## Nb8Fe (space group I4/mmm, #139)
DFT-PBEsol results
density of states within about 0.2 eV of the Fermi level: 0.935 states/eV per atom

## Y2Ni4AlGe3 (space group P-4m2, #115), uniaxial strain ∥ [100]: +1.5%
DFT-HSE06 results
density of states within about 0.2 eV of the Fermi level: 0.432 states/eV per atom
energy relative to the unstrained cell: 1.442 meV/atom
uniaxial stress, positive in tension: 2.157 GPa

## Y3Fe2B2N3 (space group I4/mmm, #139), ferromagnetic (101) sheets with alternating magnetization
DFT-PBEsol results
density of states within about 0.2 eV of the Fermi level: 0.512 states/eV per atom
largest spin moment on one atom: 0.257 μB
energy relative to the ferromagnetic start: 123.7 meV per Fe atom

## Cu4Zn5 (space group I4/mmm, #139), (001) biaxial strain, ε∥ = +2%, ε⊥ = 0
SOGGA results
density of states within about 0.2 eV of the Fermi level: 0.227 states/eV per atom

## CaZn3In (space group I4mm), +2% biaxial strain in the (100) plane
r2SCAN-L results
density of states within about 0.2 eV of the Fermi level: 0.436 states/eV per atom

## Cu3Sn (space group P63/mmc)
LAK results
remark: doubtful
density of states within about 0.2 eV of the Fermi level: 0.283 states/eV per atom

## ZrV2SiC4 (space group P3m1)
DFT-r2SCAN results
density of states within about 0.2 eV of the Fermi level: 0.650 states/eV per atom

## Sc4AuCu2Ga (space group R-3m)
r2SCAN+SOC results
density of states within about 0.2 eV of the Fermi level: 0.641 states/eV per atom

## LiMgIr4Sn4 (space group Pmm2, #25), (001)-plane biaxial strain: -1.5%
mTASK results
density of states within about 0.2 eV of the Fermi level: 0.331 states/eV per atom

## MoNi7 (space group P-6m2), +1% biaxial strain in the (0001) plane, other dimensions held
DFT-HSE06 results
density of states within about 0.2 eV of the Fermi level: 0.550 states/eV per atom
energy relative to the unstrained cell: 3.581 meV/atom
mean in-plane stress, positive in tension: 5.071 GPa

## MnFeCo2Pd4 (space group Pmm2, #25), lattice fixed to that of MnFeCo2Ni4
DFT-PBEsol results
density of states within about 0.2 eV of the Fermi level: 0.837 states/eV per atom
spin polarisation near the Fermi level: 12.43 %
largest spin moment on one atom: 3.076 μB

## Al4N2AsP (space group P3m1, #156), pressurized to 10 GPa
vdW-DF-C09 results
density of states within about 0.2 eV of the Fermi level: 0.222 states/eV per atom

## NiAgAs (space group F-43m, #216)
DFT-HSE06 results
density of states within about 0.2 eV of the Fermi level: 0.427 states/eV per atom
mean Fermi velocity: 8.939 10⁵ m/s

## TiRu4Ge3 (space group I4/mmm, #139)
DFT-PBEsol results
density of states within about 0.2 eV of the Fermi level: 0.135 states/eV per atom
shear modulus (Hill average): 86.03 GPa
Young's modulus (Hill average): 230.8 GPa
elastic constant C11: 368.6 GPa
elastic constant C12: 206.4 GPa
elastic constant C13: 153.4 GPa

## Ru8Ge (space group I4/mmm, #139)
DFT-PBEsol results
density of states within about 0.2 eV of the Fermi level: 0.862 states/eV per atom

## wurtzite MnTe (space group P63mc), -1% biaxial strain in the (10-10) plane
DFT (LDA) results
remark: not the ground state
density of states within about 0.2 eV of the Fermi level: 0.753 states/eV per atom
mean Fermi velocity: 1.454 10⁵ m/s
spin polarisation near the Fermi level: -68.46 %
largest spin moment on one atom: 4.165 μB
experiment: unstrained MnTe (NiAs type, P63/mmc): ordered moment 5 μB (for Mn)

## UAuCu4 (space group F-43m, #216), uniaxial strain ∥ [001]: +2.4%
OFR2 results
remark: not the ground state
density of states within about 0.2 eV of the Fermi level: 1.214 states/eV per atom
spin polarisation near the Fermi level: 54.60 %
largest spin moment on one atom: 1.886 μB

## MoCr2Ge (space group Ama2), at 6 GPa
DFT-PBEsol results
density of states within about 0.2 eV of the Fermi level: 0.689 states/eV per atom

## δ′-Ti2N, (110)-plane biaxial strain: +1.5%
DFT-PBEsol results
density of states within about 0.2 eV of the Fermi level: 0.410 states/eV per atom
energy relative to the unstrained cell: 4.908 meV/atom
mean in-plane stress, positive in tension: 4.346 GPa

## BeCu2GeO4 (space group I-4, #82)
DFT-PBEsol results
density of states within about 0.2 eV of the Fermi level: 0.539 states/eV per atom

## Sc2RuAu (space group Fm-3m, #225), lattice fixed to that of Sc2RuPd
DFT-HSE06 results
density of states within about 0.2 eV of the Fermi level: 0.455 states/eV per atom
mean Fermi velocity: 7.276 10⁵ m/s

## MgGeBi2 (space group P4/mmm), on the lattice of MgSnBi2
DFT-HSE06 results
remark: doubtful
density of states within about 0.2 eV of the Fermi level: 0.460 states/eV per atom
mean Fermi velocity: 9.986 10⁵ m/s

## BaRh3Cu2 (space group P6/mmm, #191)
DFT-HSE06 results
density of states within about 0.2 eV of the Fermi level: 0.685 states/eV per atom
shear modulus (Hill average): 45.60 GPa
Young's modulus (Hill average): 121.6 GPa
elastic constant C11: 174.0 GPa
elastic constant C12: 108.2 GPa
elastic constant C13: 83.98 GPa

## IrPt (space group I41/amd, #141)
HISS results
density of states within about 0.2 eV of the Fermi level: 0.719 states/eV per atom
mean Fermi velocity: 6.218 10⁵ m/s